DFT results

[HSE] SiO2 film on (1-100)-oriented 4H-SiC, C atom (bonded to 4 Si at 1.85 to 2.14 Å; 3.0 Å from the defect's centre; 3.8 Å into the 4H-SiC from the interface) at a C vacancy (charge -2; 5.6 Å into the 4H-SiC from the interface) in a stack (remark: one small model of the interface): ground-state IAO charge of C = -1.07 e